{"compound": "zirconium gallium antimonide (Zr2GaSb)", "space_group": "Amm2, orthorhombic", "system": "(010) facet, 3.9 Å slab", "method": "PBEsol", "calculated energy band gap [eV]": 0.00}
{"compound": "(010) intermetallic Ta3Nb surface", "space_group": "Cmmm, orthorhombic", "system": "9.4 Å slab", "method": "PBE", "mean NN distance [Å]": 2.779, "slab thickness between the outermost nuclei [Å]": 6.837, "minimum distance between any two atoms [Å]": 2.764}